DFT results

formula	symmetry	case	theory	result
Rh3Cu	C2/m	neutral Rh vacancy (site 2 of 3), 32-atom cell, Cu-rich	DFT-PBEsol	formation energy 1.72 eV
KAuCdS2	P2/c	(010) surface, 16.0 Å film	r2SCAN+rVV10	ionization potential (IP) 5.09 eV